First-principles data

tetragonal Ta4Co5As5 [I-4], Si-on-As substitution, Wyckoff site 8g, x = 0.09, y = 0.21, z = 0.75 | HSE06 | transition level above valence band (+1/0) 0.77 eV | transition level below conduction band (+1/0) 1.12 eV | transition level above valence band (0/-1) 1.14 eV | transition level below conduction band (0/-1) 0.75 eV
Ba0.5Sr0.5Cu2O2 [I41/amd], random alloy | r2SCAN | formation energy -1.51 eV per atom
Sc2SeS2 [Immm], (010) surface, ending in Sc2SeS2 over Sc2SeS2, from the bulk band edges | r2SCAN | ionization energy 5.94 eV
orthorhombic La(CN2)F [Cmcm], N vacancy, μ_i fixed by the host's decomposition phases | r2SCAN with HSE06 band edges | formation energy with Fermi level in mid gap 0.75 eV
alpha-ferric fluoride (01-12) surface, outermost layer half a plane of F, subsurface F and Fe | r2SCAN+U | outer atoms move out from slab middle (F) 0.01 Å
InGaZnO4 [P2/m], Al on Ga's site next to Si on Ga's site, an ordered alloy | HSE06 | binding energy (positive if they attract) (Fermi level at the valence band's top) 0.04 eV | binding energy (positive if they attract) (Fermi level at mid-gap) 0.04 eV | binding energy (positive if they attract) (Fermi level at the conduction band's bottom) 0.04 eV | binding energy (positive if they attract) (between neutral defects) 0.04 eV
monoclinic sodium yttrium bromide (10-1) surface [P2_1/c], outermost layer Br, subsurface Br, from the bulk band edges | r2SCAN+rVV10 | electron affinity 2.83 eV
Mg2CdSeS2 [Cmc21], (100) surface, ending in MgS over MgS, from the bulk band edges | r2SCAN+rVV10 | ionization energy 6.59 eV
tetragonal germanium (001) surface [P4_32_12], outermost layer half a plane of Ge, subsurface Ge, Ge, Ge and Ge, from the bulk band edges | r2SCAN | electron affinity 4.26 eV; vs measured: Ge (cubic, Fd-3m): electron affinity = 4 eV
hexagonal pentatitanium trisilicide, dilute Sr solute | r2SCAN (remark: it replaces Ti; with a chemical potential of -0.71 eV for the replaced atom) | heat of solution from its element 2.83 eV
hexagonal Hf6NiSb2 (0001) surface [P-62m], outermost layer Hf3Ni, subsurface Hf3Sb2 | r2SCAN | work function 3.51 eV
rocksalt indium(II) selenide (111) surface [Fm-3m], outermost layer half a plane of In, subsurface Se | r2SCAN | surface energy 0.11 J/m²
triclinic MgSnF4 (001) surface [P-1], outermost layer Sn, subsurface 2 F, from the bulk band edges | r2SCAN | electron affinity 2.07 eV
cubic ZrTi7N8 (110) surface [Fm-3m], outermost layer half a plane of Ti4N4, subsurface ZrTi3N4 | r2SCAN | tensile surface stress averaged over directions 0.0 N/m
cubic Laves phase ScAl2, neutral Sc vacancy, at the Sc-rich extreme | r2SCAN | formation energy 2.81 eV
rhombohedral Sr3CaMnO6 (11-20) surface [R-3c], outermost layer 2 Sr, subsurface 2 O | r2SCAN+U | empty surface states below conduction bottom 0.22 eV | tensile surface stress averaged over directions 0.9 N/m